Computed values

ordered Sn₁.₅Ge₀.₅C (#119) was studied in PET-MAD-S 1.6 (machine-learned potential), where its B0 equals 95 GPa.

Within DFT (PBE), LaPb₃ (#221) is found to have a B0 of 44 GPa.

ordered CdSe₀.₂₅Te₀.₇₅ (#25) was studied in Stillinger-Weber (force field), where its B0 equals 45 GPa.

rock-salt LaAs was studied in DFT (PBE), where its B0 equals 67 GPa. In the lab, it shows a bulk modulus of 92 GPa.